Crystal & Case & Theory & Remark & Result \\
\hline
clean Si(001) 2×1 & reaction SnH4(g) → SnH3* + H* (dissociative adsorption) at the two atoms of one dimer (bare Si and bare Si), 2.36 nm² cell & transition-state theory on rev-vdW-DF2//r2SCAN+rVV10 & r2SCAN+rVV10 missed its lab check on barriers; a barrierless path may exist & log10(rate/s⁻¹) per free site from the gas at 1 Torr, 1000 °C 4.3; common logarithm of the rate constant in s⁻¹ for the adsorbed reactant to cross the barrier at 400 °C 11.9; common logarithm of the rate constant in s⁻¹ for the adsorbed reactant to cross the barrier at 600 °C 11.9; common logarithm of the rate constant in s⁻¹ for the adsorbed reactant to cross the barrier at 800 °C 11.9; common logarithm of the rate constant in s⁻¹ for the adsorbed reactant to cross the barrier at 1000 °C 12.0 \\
α-cristobalite SiO2(101) with 4.9 Si-CH3 per nm² & etch step (*O)3Si(CH3) + H2O(g) → (*O)2Si(CH3)(OH) + *OH (H2O breaking the Si-O back bond), 1.63 nm² cell & transition-state theory on HSE06-D3(BJ)//r2SCAN+rVV10 with a CCSD(T) cluster correction & r2SCAN+rVV10 missed its lab check on barriers; a lower path may exist & log10(r/s⁻¹) for barrier crossing per vacant site from the gas at 1 Torr and 25 °C -25.9; log10(r/s⁻¹) for barrier crossing per vacant site from the gas at 1 Torr and 250 °C -14.1; log10(r/s⁻¹) for barrier crossing per vacant site from the gas at 1 Torr and 600 °C -7.7; log10 of the rate constant in s⁻¹ for passage from the adsorbed state through the TS at 25 °C -20.1; log10 of the rate constant in s⁻¹ for passage from the adsorbed state through the TS at 250 °C -6.6 \\